Calculated properties

Within mBEEF, a thin (010)-oriented layer of intermetallic NbPd2 (roughly 10 Å in thickness, outermost Pd sites occupied by Pt) is found to have a DOS within ~0.2 eV of EF of 0.866 states/eV per atom.
rhombohedral SrLaTeSe (11-20) in R3m (8.8 Å slab) was studied in hybrid DFT (HSE06), where its DOS within ~0.2 eV of EF equals 0.426 states/eV per atom.
Within DFT (r2SCAN), orthorhombic intermetallic Au6CuAl2 (0 0 1) in Fmmm (12.4 Å slab) (remark: doubtful) is found to have a DOS within ~0.2 eV of EF of 0.312 states/eV per atom.
Within MS-B86bl, tetragonal niobium sulfide Nb5S4 (1 0 1) in I4/m (12.5 Å slab) is found to have a DOS within ~0.2 eV of EF of 0.546 states/eV per atom.